Relaxed structures from a DFT study of these cases:
- B on Si's site with added H near the interface of SiO2 on Si(001) (model 2)
- B on Si's site near the interface of SiO2 on Si(001) (model 2)

They can include metastable forms and reference structures, such as a clean host or a free molecule. Learned potentials proposed many of the starting structures, and made any amorphous part.

A periodic cell (BH7O84Si166, charge +2), relaxed in HSE06:
258
Lattice="12.1738 0 0 0 12.1738 0 0.0833 -0.0539 29.9199" pbc="T T T"
H 12.105 8.155 0.072
Si 9.035 6.924 0.211
Si 7.027 10.737 0.559
Si 4.105 5.258 0.679
O 7.834 7.914 0.688
Si 0.933 0.396 0.843
O 8.595 5.559 0.957
Si 10.047 2.997 1.115
O 3.927 6.808 1.095
Si 11.138 7.733 1.098
H 3.53 1.223 1.189
Si 4.919 1.751 1.246
Si 0.005 4.083 1.237
O 2.049 11.424 1.179
Si 10.91 11.629 1.284
O 2.999 9.098 1.917
Si 7.317 8.833 1.959
Si 6.159 0.046 2.231
Si 1.132 2.33 2.309
Si 8.735 4.582 2.259
Si 4.749 3.76 2.376
Si 3.557 7.651 2.438
Si 9.928 1.138 2.506
Si 12.045 6.058 2.478
Si 10.996 9.635 2.478
Si 2.521 10.559 2.478
Si 5.599 8.004 3.536
Si 6.742 4.267 3.555
Si 9.038 9.179 3.635
Si 4.366 11.493 3.631
Si 7.937 0.652 3.655
Si 2.965 3.003 3.681
Si 1.797 6.67 3.708
Si 10.276 5.448 3.845
Si 0.639 10.209 3.841
Si 11.656 1.806 3.891
Si 6.142 6.123 4.913
Si 3.691 1.164 4.979
Si 7.319 2.471 5.004
Si 4.952 9.716 5.037
Si 8.502 10.985 5.03
Si 2.4 4.835 5.054
Si 9.649 7.346 5.059
Si 0.058 12.096 5.139
Si 10.98 3.644 5.177
Si 1.233 8.42 5.181
Si 4.301 5.476 6.312
Si 1.911 0.557 6.419
Si 5.5 1.824 6.357
Si 9.12 3.019 6.445
Si 7.871 6.697 6.419
Si 11.511 7.882 6.445
Si 3.115 9.09 6.415
Si 6.72 10.353 6.421
Si 10.345 11.531 6.412
Si 0.629 4.268 6.494
Si 6.113 0.008 7.745
Si 4.9 3.657 7.716
Si 9.749 1.174 7.78
Si 1.269 2.393 7.769
Si 8.521 4.868 7.774
Si 12.156 6.086 7.828
Si 3.697 7.266 7.751
Si 7.295 8.524 7.782
Si 10.949 9.725 7.791
Si 2.5 10.918 7.782
Si 7.929 0.557 9.134
Si 11.606 1.772 9.113
Si 3.089 3.034 9.11
Si 6.708 4.244 9.124
Si 1.851 6.715 9.123
Si 5.482 7.908 9.142
Si 9.123 9.11 9.139
Si 0.632 10.34 9.115
Si 4.316 11.569 9.125
Si 10.337 5.453 9.17
Si 2.469 4.872 10.448
Si 3.695 1.205 10.487
Si 7.321 2.388 10.458
Si 10.985 3.589 10.465
Si 6.123 6.089 10.482
Si 9.747 7.313 10.505
Si 1.236 8.542 10.496
Si 4.889 9.751 10.493
Si 8.532 10.912 10.529
Si 0.038 12.141 10.514
Si 9.158 2.941 11.801
Si 0.647 4.241 11.787
Si 4.296 5.479 11.816
Si 3.049 9.21 11.848
Si 1.888 0.573 11.867
Si 5.521 1.796 11.851
Si 7.933 6.703 11.869
Si 11.571 7.939 11.852
Si 6.69 10.317 11.895
Si 10.378 11.511 11.875
Si 1.307 2.442 13.147
Si 8.576 4.801 13.083
Si 12.161 6.063 13.111
Si 3.655 7.344 13.098
Si 9.744 1.145 13.224
Si 4.941 3.657 13.17
Si 7.358 8.524 13.29
Si 10.993 9.728 13.305
Si 2.441 10.959 13.342
Si 6.066 12.14 13.251
Si 11.653 1.797 14.442
Si 1.812 6.75 14.379
Si 3.152 3.034 14.524
Si 6.805 4.243 14.496
Si 10.346 5.413 14.453
Si 7.888 0.525 14.602
Si 5.398 7.932 14.582
Si 9.171 9.173 14.718
Si 0.605 10.356 14.749
Si 4.294 11.548 14.714
Si 2.665 5.01 15.677
Si 11.111 3.619 15.77
Si 6.562 6.154 15.832
Si 9.544 7.127 15.842
Si 7.447 2.455 15.874
Si 12.18 0.143 16.004
Si 3.686 1.261 16.007
Si 1.175 8.377 15.96
Si 4.878 9.686 16.109
Si 8.535 11.014 16.159
O 8 6.692 16.431
Si 4.393 6.374 16.613
Si 0.767 4.49 16.994
Si 9.45 2.636 17.133
Si 10.148 0.299 17.246
Si 5.556 2.1 17.206
Si 11.566 7.266 17.163
Si 3.222 8.39 17.229
Si 1.804 0.869 17.37
Si 6.772 10.021 17.529
O 0.07 5.846 17.605
O 5.255 3.424 18.11
H 2.18 11.898 18.234
O 6.149 1.064 18.525
Si 1.578 2.948 18.553
O 9.176 3.444 18.562
O 11.298 7.968 18.584
O 2.98 8.461 18.84
B 4.298 3.938 18.955
H 6.797 1.555 19.129
O 3.075 3.368 19.068
O 9.997 10.152 19.075
Si 6.044 11.588 19.096
O 6.225 7.111 19.421
Si 7.218 8.407 19.369
Si 10.546 11.638 19.387
O 8.779 7.924 19.466
Si 10.232 8.641 19.564
O 4.537 11.46 19.62
O 4.62 5.038 19.664
O 0.571 2.977 19.818
O 12.1 11.698 19.858
Si 8.958 3.185 20.141
O 7.937 1.888 20.227
O 7.078 11.677 20.332
Si 5.275 6.277 20.463
Si 2.916 8.298 20.458
H 6.907 9.199 20.578
O 9.676 -0.022 20.663
O 2.341 0.012 20.821
O 10.341 2.765 20.829
O 8.249 4.385 20.938
O 4.03 7.209 20.919
O 1.414 7.951 20.918
Si 8.189 0.459 21.02
O 10.948 8.693 20.994
Si 3.66 11.262 20.987
O 3.295 9.71 21.118
Si 11.92 2.749 21.184
Si 0.766 12.098 21.203
O 6.156 5.726 21.706
Si 12.179 7.926 21.727
O 0.203 1.322 21.767
O 11.705 6.39 21.779
Si 7.272 4.658 22.227
O 4.565 11.664 22.241
O 12.189 3.866 22.283
O 0.634 10.976 22.317
H 8.004 0.552 22.463
O 6.592 3.249 22.662
Si 11.922 5.306 22.948
O 0.108 8.633 23.181
O 8.114 5.18 23.506
Si 12.197 10.203 23.588
O 4.926 1.528 23.745
O 1.046 5.776 23.749
Si 4.58 -0.038 23.793
O 10.684 10.736 23.798
O 10.667 5.331 23.935
Si 6.075 2.595 24.07
O 3.12 11.86 24.413
Si 9.303 4.794 24.567
O 5.702 11.376 24.642
O 9.457 3.185 24.694
O 8.185 10.618 24.791
O 7.276 1.843 24.861
O 5.443 3.774 24.944
O 5.542 6.365 24.935
O 0.936 10.487 24.89
O 3.173 5.217 24.978
O 6.289 8.867 24.979
Si 9.7 11.095 25.038
O 9.62 0.542 25.191
Si 1.595 5.402 25.209
Si 8.795 1.915 25.444
Si 4.685 5.092 25.448
Si 6.71 10.369 25.382
Si 2.355 10.967 25.517
O 0.912 3.987 25.645
Si 5.982 7.586 25.896
O 3.264 9.701 25.926
O 9.087 5.473 26.016
O 1.253 6.628 26.208
O 10.295 10.206 26.241
O 2.881 2.477 26.479
Si 1.356 2.91 26.779
O 7.296 7.223 26.757
O 0.42 1.566 26.866
O 4.784 7.875 26.933
O 2.123 11.783 26.883
O 8.785 2.218 27.024
O 6.648 10.527 27.005
H 3.579 2.545 27.137
O 4.696 5.099 27.061
Si 8.207 6.001 27.274
Si 3.687 8.978 27.321
O 11.984 8.5 27.504
Si 1.052 7.425 27.605
Si 11.11 9.878 27.588
Si 0.881 0.234 27.698
O 7.254 4.768 27.738
O 11.999 11.202 27.873
O 2.38 8.287 27.967
O 5.375 2.876 28.077
Si 5.718 4.467 28.123
O 1.202 3.679 28.174
O 5.46 0.26 28.301
O 4.406 10.014 28.348
Si 5.81 10.841 28.387
O 9.279 0.156 28.528
Si 8.859 1.718 28.546
O 9.09 6.547 28.524
O 0.866 6.261 28.732
O 9.989 9.791 28.775
Si 5.831 1.65 29.048
O 1.266 0.724 29.194
O 7.424 1.806 29.27
Si 1.287 4.788 29.319
O 9.836 2.649 29.43
O 5.438 5.104 29.57
Si 9.386 11.094 29.606
O 2.833 4.772 29.834

A periodic cell (BH7O84Si166, charge +1, net moment 1 μB), relaxed in HSE06:
258
Lattice="12.1738 0 0 0 12.1738 0 0.0833 -0.0539 29.9199" pbc="T T T"
H 12.106 8.167 0.066
Si 9.042 6.936 0.214
Si 7.029 10.745 0.561
Si 4.108 5.265 0.681
O 7.839 7.923 0.69
Si 0.937 0.405 0.84
O 8.6 5.567 0.95
Si 10.05 3.008 1.113
O 3.924 6.816 1.092
Si 11.145 7.747 1.098
H 3.534 1.232 1.185
Si 4.922 1.76 1.248
Si 0.008 4.095 1.238
O 2.053 11.433 1.176
Si 10.914 11.64 1.284
O 3.003 9.108 1.912
Si 7.321 8.843 1.962
Si 6.161 0.054 2.234
Si 1.136 2.341 2.307
Si 8.739 4.595 2.259
Si 4.751 3.769 2.377
Si 3.56 7.662 2.437
Si 9.931 1.149 2.504
Si 12.052 6.071 2.475
Si 11 9.647 2.48
Si 2.525 10.568 2.477
Si 5.601 8.015 3.536
Si 6.745 4.279 3.555
Si 9.041 9.193 3.637
Si 4.367 11.503 3.634
Si 7.941 0.664 3.656
Si 2.967 3.013 3.682
Si 1.802 6.682 3.708
Si 10.281 5.466 3.839
Si 0.644 10.221 3.841
Si 11.658 1.819 3.888
Si 6.145 6.135 4.914
Si 3.691 1.175 4.981
Si 7.32 2.485 5.004
Si 4.954 9.727 5.04
Si 8.506 10.998 5.033
Si 2.404 4.846 5.054
Si 9.652 7.359 5.06
Si 0.061 12.11 5.137
Si 10.986 3.664 5.169
Si 1.237 8.432 5.18
Si 4.303 5.489 6.314
Si 1.909 0.572 6.422
Si 5.499 1.839 6.358
Si 9.126 3.043 6.434
Si 7.873 6.712 6.42
Si 11.516 7.894 6.444
Si 3.116 9.101 6.417
Si 6.722 10.367 6.422
Si 10.351 11.546 6.413
Si 0.633 4.281 6.492
Si 6.111 0.023 7.745
Si 4.899 3.671 7.72
Si 9.757 1.203 7.765
Si 1.269 2.409 7.773
Si 8.522 4.882 7.775
Si 12.161 6.098 7.826
Si 3.698 7.279 7.755
Si 7.298 8.538 7.783
Si 10.957 9.737 7.791
Si 2.497 10.931 7.782
Si 7.939 0.597 9.11
Si 11.605 1.79 9.118
Si 3.087 3.049 9.116
Si 6.706 4.263 9.128
Si 1.852 6.725 9.128
Si 5.483 7.923 9.143
Si 9.13 9.126 9.135
Si 0.637 10.348 9.124
Si 4.31 11.58 9.125
Si 10.342 5.467 9.165
Si 3.69 1.216 10.489
Si 7.314 2.405 10.46
Si 10.976 3.606 10.471
Si 2.467 4.885 10.459
Si 6.122 6.107 10.488
Si 9.751 7.323 10.499
Si 1.247 8.549 10.509
Si 4.889 9.766 10.495
Si 8.548 10.961 10.486
Si 0.037 12.153 10.516
Si 9.142 2.969 11.808
Si 0.637 4.256 11.796
Si 4.292 5.497 11.825
Si 6.72 10.382 11.834
Si 1.884 0.58 11.871
Si 5.509 1.813 11.855
Si 7.937 6.738 11.862
Si 11.572 7.948 11.856
Si 3.065 9.194 11.87
Si 10.374 11.525 11.872
Si 8.542 4.827 13.093
Si 12.164 6.079 13.127
Si 6.059 -0.023 13.241
Si 9.728 1.158 13.219
Si 1.296 2.449 13.151
Si 4.931 3.669 13.175
Si 3.705 7.347 13.152
Si 7.379 8.619 13.212
Si 10.998 9.741 13.308
Si 2.443 10.958 13.34
Si 11.634 1.803 14.439
Si 1.831 6.738 14.401
Si 3.133 3.047 14.527
Si 6.767 4.289 14.517
Si 10.32 5.431 14.455
Si 5.537 7.987 14.504
Si 7.871 0.54 14.603
Si 9.164 9.178 14.694
Si 4.298 11.522 14.714
Si 0.61 10.354 14.751
Si 2.611 4.988 15.726
Si 11.052 3.614 15.767
Si 6.428 6.239 15.784
Si 9.457 7.123 15.847
Si 7.406 2.474 15.868
Si 12.167 0.147 15.999
Si 3.669 1.248 15.982
Si 1.153 8.365 15.963
Si 4.863 9.623 16.079
Si 8.516 11.007 16.143
O 7.923 6.681 16.424
Si 4.289 6.192 16.872
Si 0.694 4.48 16.98
Si 9.404 2.628 17.132
Si 11.509 7.268 17.136
Si 10.125 0.294 17.234
Si 5.519 2.091 17.195
Si 3.21 8.294 17.215
Si 1.792 0.889 17.359
Si 6.747 9.992 17.504
O 12.176 5.845 17.588
O 5.209 3.382 18.134
H 2.163 11.925 18.236
O 6.131 1.036 18.503
Si 1.542 2.975 18.542
O 9.164 3.43 18.575
O 11.273 7.984 18.563
O 2.977 8.534 18.828
B 4.284 3.922 19.003
H 6.755 1.54 19.109
O 3.017 3.446 19.081
O 9.963 10.153 19.099
Si 6.038 11.559 19.077
Si 7.193 8.37 19.341
O 6.225 7.052 19.415
Si 10.527 11.639 19.376
O 8.761 7.913 19.47
Si 10.211 8.635 19.557
O 4.535 11.438 19.623
O 0.543 2.959 19.818
O 4.722 4.877 19.852
O 12.084 11.689 19.85
O 7.911 1.897 20.25
Si 8.94 3.185 20.152
O 7.077 11.666 20.311
Si 2.921 8.294 20.428
Si 5.289 6.241 20.488
H 6.856 9.164 20.546
O 9.669 -0.002 20.656
O 2.333 -0.018 20.816
O 10.319 2.772 20.858
O 8.241 4.397 20.947
O 4.012 7.17 20.869
O 1.415 7.952 20.899
Si 8.174 0.455 21.01
O 10.938 8.668 20.986
Si 3.658 11.237 20.984
O 3.315 9.682 21.147
Si 11.905 2.737 21.186
Si 0.756 12.086 21.187
Si 12.182 7.915 21.705
O 0.194 1.307 21.765
O 6.194 5.803 21.77
O 11.722 6.374 21.773
Si 7.283 4.691 22.243
O 4.558 11.669 22.238
O 12.191 3.847 22.293
O 0.624 10.965 22.306
H 7.982 0.523 22.454
O 6.586 3.287 22.679
Si 11.94 5.294 22.943
O 0.106 8.619 23.167
O 8.144 5.184 23.524
Si 12.198 10.188 23.574
O 4.939 1.533 23.744
O 1.07 5.762 23.74
Si 4.582 -0.032 23.784
O 10.687 10.724 23.802
O 10.698 5.333 23.952
Si 6.082 2.605 24.073
O 3.124 11.872 24.414
Si 9.332 4.796 24.577
O 5.701 11.378 24.637
O 9.484 3.186 24.707
O 8.187 10.624 24.791
O 7.291 1.852 24.853
O 5.555 6.362 24.942
O 0.944 10.474 24.876
O 5.445 3.764 24.974
O 3.184 5.22 24.995
O 6.296 8.869 24.978
Si 9.704 11.093 25.036
O 9.629 0.541 25.193
Si 1.603 5.401 25.206
Si 8.807 1.917 25.443
Si 6.711 10.374 25.377
Si 4.697 5.093 25.461
Si 2.358 10.965 25.505
O 0.925 3.986 25.648
Si 5.995 7.588 25.895
O 3.275 9.704 25.916
O 9.111 5.473 26.03
O 1.25 6.63 26.201
O 10.293 10.206 26.244
O 2.888 2.469 26.503
Si 1.362 2.911 26.786
O 7.311 7.227 26.753
O 0.426 1.567 26.863
O 4.797 7.883 26.933
O 2.119 11.774 26.875
O 8.786 2.217 27.024
O 6.648 10.534 27.002
H 3.592 2.573 27.149
O 4.707 5.112 27.074
Si 8.223 6.007 27.278
Si 3.695 8.984 27.313
O 11.989 8.505 27.502
Si 1.056 7.429 27.598
Si 11.11 9.881 27.589
Si 0.884 0.233 27.695
O 7.267 4.778 27.746
O 11.998 11.206 27.871
O 2.387 8.291 27.954
O 5.386 2.887 28.083
Si 5.731 4.478 28.133
O 1.197 3.683 28.177
O 5.465 0.269 28.3
O 4.407 10.023 28.342
Si 5.813 10.849 28.385
O 9.285 0.161 28.529
Si 8.864 1.722 28.546
O 9.101 6.562 28.526
O 0.875 6.267 28.727
O 9.992 9.795 28.778
Si 5.836 1.656 29.052
O 1.273 0.725 29.188
O 7.43 1.809 29.273
Si 1.292 4.795 29.32
O 9.84 2.657 29.427
O 5.45 5.114 29.579
Si 9.39 11.099 29.609
O 2.843 4.777 29.822

A periodic cell (BH7O84Si166), relaxed in HSE06:
258
Lattice="12.1738 0 0 0 12.1738 0 0.0833 -0.0539 29.9199" pbc="T T T"
H 12.105 8.166 0.072
Si 9.047 6.936 0.221
Si 7.031 10.739 0.562
Si 4.112 5.256 0.683
O 7.839 7.918 0.696
Si 0.938 0.402 0.838
O 8.605 5.563 0.95
Si 10.051 3.004 1.112
O 3.914 6.806 1.092
Si 11.146 7.747 1.106
H 3.532 1.228 1.18
Si 4.922 1.753 1.249
Si 0.009 4.094 1.242
O 2.053 11.429 1.176
Si 10.916 11.637 1.288
O 2.998 9.104 1.909
Si 7.319 8.84 1.965
Si 6.159 0.048 2.235
Si 1.135 2.337 2.307
Si 8.739 4.591 2.259
Si 4.75 3.761 2.379
Si 3.556 7.657 2.436
Si 9.929 1.147 2.503
Si 12.05 6.07 2.48
Si 10.999 9.646 2.486
Si 2.523 10.564 2.478
Si 5.595 8.014 3.534
Si 6.743 4.279 3.554
Si 9.037 9.193 3.639
Si 4.363 11.5 3.634
Si 7.938 0.664 3.654
Si 2.964 3.012 3.683
Si 1.8 6.682 3.711
Si 10.277 5.465 3.84
Si 0.643 10.221 3.844
Si 11.655 1.818 3.888
Si 6.139 6.135 4.912
Si 3.686 1.174 4.982
Si 7.316 2.485 5.002
Si 4.948 9.726 5.04
Si 8.501 11 5.033
Si 2.4 4.846 5.055
Si 9.646 7.359 5.06
Si 0.056 12.111 5.138
Si 10.982 3.663 5.168
Si 1.233 8.432 5.183
Si 4.298 5.491 6.315
Si 1.903 0.574 6.423
Si 5.493 1.842 6.356
Si 9.121 3.045 6.432
Si 7.865 6.716 6.417
Si 11.51 7.896 6.444
Si 3.111 9.104 6.419
Si 6.715 10.373 6.42
Si 10.345 11.548 6.412
Si 0.628 4.282 6.491
Si 6.104 0.028 7.744
Si 4.893 3.674 7.72
Si 9.75 1.206 7.763
Si 1.262 2.411 7.773
Si 8.513 4.886 7.769
Si 12.155 6.099 7.825
Si 3.694 7.282 7.756
Si 7.291 8.544 7.779
Si 10.948 9.739 7.789
Si 2.49 10.935 7.783
Si 7.931 0.604 9.108
Si 11.594 1.795 9.116
Si 3.079 3.054 9.114
Si 6.7 4.268 9.125
Si 1.845 6.73 9.125
Si 5.479 7.932 9.142
Si 9.12 9.135 9.133
Si 0.627 10.351 9.122
Si 4.302 11.59 9.124
Si 10.33 5.474 9.159
Si 12.2 -0.015 10.513
Si 3.681 1.225 10.491
Si 7.306 2.411 10.46
Si 10.955 3.612 10.465
Si 2.457 4.889 10.456
Si 6.118 6.114 10.482
Si 9.739 7.33 10.492
Si 1.237 8.553 10.506
Si 4.883 9.777 10.492
Si 8.539 10.971 10.486
Si 9.13 2.974 11.815
Si 0.615 4.266 11.78
Si 4.288 5.504 11.814
Si 11.556 7.958 11.849
Si 6.712 10.397 11.835
Si 1.869 0.591 11.868
Si 5.503 1.821 11.855
Si 7.932 6.739 11.861
Si 3.054 9.212 11.861
Si 10.363 11.539 11.873
Si 1.263 2.465 13.135
Si 8.527 4.829 13.104
Si 12.137 6.085 13.116
Si 3.697 7.361 13.131
Si 6.055 -0.009 13.248
Si 9.712 1.164 13.233
Si 4.926 3.683 13.169
Si 7.371 8.626 13.2
Si 10.988 9.753 13.301
Si 2.44 10.974 13.336
Si 1.806 6.764 14.363
Si 11.617 1.819 14.453
Si 3.101 3.071 14.483
Si 6.758 4.286 14.535
Si 10.313 5.417 14.47
Si 5.531 8.005 14.483
Si 7.861 0.552 14.625
Si 9.155 9.187 14.682
Si 0.598 10.383 14.741
Si 4.283 11.558 14.714
Si 2.577 5.016 15.669
Si 11.038 3.609 15.815
Si 6.399 6.252 15.783
Si 9.441 7.128 15.832
Si 3.67 1.319 15.942
Si 7.38 2.477 15.905
Si 1.14 8.39 15.932
Si 12.161 0.166 16.012
Si 4.872 9.646 16.062
Si 8.493 10.987 16.148
O 7.906 6.691 16.404
Si 4.241 6.2 16.881
Si 0.708 4.502 16.986
Si 11.503 7.289 17.111
Si 10.112 0.271 17.239
Si 5.518 2.021 17.248
Si 9.377 2.608 17.181
Si 3.202 8.331 17.179
Si 1.812 0.932 17.332
Si 6.744 9.947 17.521
O 12.181 5.874 17.575
O 5.194 3.339 18.159
H 2.203 11.973 18.209
O 5.963 0.848 18.274
H 4.049 5.732 18.263
O 11.277 8.034 18.523
Si 1.587 3.007 18.555
O 9.164 3.367 18.642
O 2.981 8.506 18.806
Si 6.031 11.589 19.009
B 4.345 3.841 19.102
O 9.915 10.14 19.149
O 3.036 3.463 19.166
Si 7.191 8.293 19.314
O 6.24 6.954 19.402
O 8.771 7.853 19.444
Si 10.504 11.624 19.391
Si 10.198 8.614 19.547
O 4.564 11.299 19.633
O 0.555 2.982 19.805
O 12.074 11.65 19.838
O 4.863 4.689 20.039
Si 8.953 3.173 20.237
O 7.094 11.669 20.233
Si 2.936 8.225 20.402
O 7.941 1.943 20.479
Si 5.33 6.158 20.516
H 6.854 9.085 20.52
O 9.671 0.021 20.659
O 4.008 7.066 20.81
O 2.352 12.056 20.788
O 10.374 2.828 20.914
O 1.422 7.885 20.869
Si 8.145 0.433 21.012
O 8.297 4.446 20.995
O 10.941 8.604 20.97
Si 3.684 11.142 20.971
Si 11.955 2.735 21.189
O 3.329 9.585 21.173
Si 0.775 12.048 21.155
O 0.256 1.29 21.724
Si 12.195 7.868 21.684
O 6.251 5.862 21.832
O 11.738 6.325 21.783
O 4.547 11.601 22.248
O 0.121 3.811 22.326
Si 7.324 4.722 22.275
O 0.615 10.951 22.298
H 7.942 0.317 22.457
O 6.603 3.333 22.721
Si 11.985 5.255 22.953
O 0.126 8.591 23.14
O 8.182 5.197 23.573
Si 12.211 10.156 23.556
O 4.97 1.508 23.711
O 1.1 5.766 23.755
O 10.7 10.682 23.812
Si 4.594 12.12 23.769
O 10.752 5.28 23.976
Si 6.095 2.593 24.07
O 3.14 11.877 24.431
Si 9.372 4.775 24.598
O 5.706 11.362 24.645
O 9.502 3.163 24.728
O 8.197 10.596 24.797
O 7.299 1.833 24.857
O 0.964 10.441 24.858
O 5.432 3.714 25.011
O 3.2 5.208 25.027
O 5.576 6.33 24.951
O 6.305 8.848 24.981
Si 9.714 11.068 25.034
O 9.638 0.515 25.201
Si 1.619 5.393 25.218
Si 8.813 1.892 25.442
Si 6.717 10.357 25.374
Si 4.715 5.065 25.476
Si 2.368 10.949 25.495
O 0.943 3.976 25.658
Si 6.011 7.565 25.895
O 3.291 9.691 25.914
O 9.161 5.451 26.06
O 1.258 6.617 26.218
O 10.296 10.188 26.255
O 2.889 2.436 26.551
O 7.332 7.206 26.748
Si 1.364 2.901 26.799
O 0.428 1.556 26.865
O 4.815 7.868 26.935
O 2.11 11.746 26.872
O 8.783 2.191 27.027
O 6.659 10.518 27.002
O 4.731 5.106 27.091
H 3.602 2.604 27.172
Si 8.25 5.995 27.283
Si 3.712 8.972 27.308
O 12.002 8.499 27.517
Si 1.069 7.424 27.608
Si 11.114 9.871 27.597
Si 0.888 0.22 27.693
O 7.293 4.77 27.766
O 11.995 11.2 27.884
O 2.404 8.282 27.956
O 5.406 2.883 28.096
Si 5.755 4.472 28.147
O 1.178 3.679 28.186
O 5.476 0.259 28.301
O 4.419 10.011 28.341
Si 5.824 10.839 28.381
O 9.293 0.147 28.536
Si 8.87 1.707 28.549
O 9.116 6.566 28.534
O 0.889 6.268 28.745
O 9.998 9.781 28.79
Si 5.846 1.645 29.057
O 1.279 0.717 29.186
O 7.44 1.791 29.287
Si 1.297 4.79 29.327
O 9.845 2.649 29.426
O 5.464 5.11 29.592
Si 9.395 11.087 29.616
O 2.854 4.759 29.815
